Task: estimate the r2SCAN+SOC result for Sc$_3$K$_3$Se$_2$STe$_3$ in Cm, No. 8 (ε_[100] = +0.8%, uniaxial).
Answer: average volume per atom 28.7 Å³ per atom